Simulation summary

a-In–Ga–Zn–O with cation ratio In:Ga:Zn = 1:1:2, Zn atom (bonded to 4 O; to 5 O without the defect; 2.42 Å from the defect) at an O vacancy holding two H (charge +2; as one H on metal and a hydroxyl; the missing O was bonded to 1 In, 1 Ga and 2 Zn; nearest metals In at 2.0 Å, Zn at 2.2 Å, Zn at 2.4 Å, Ga at 2.6 Å and Zn at 3.5 Å) by r2SCAN meta-GGA (remark: not checked against measurements; a learned potential made the glass; includes a lasting rearrangement of the glass; without the cell's charged background, about 0.2 eV higher per unit of positive charge; with the core hole its sign may differ) → Zn 1s binding energy shift without final-state effects, relative to the Zn average in the defect-free film 0.01 eV, initial-state Zn 1s core-level shift (CLS) from the same atom's binding energy in the pristine structure -0.20 eV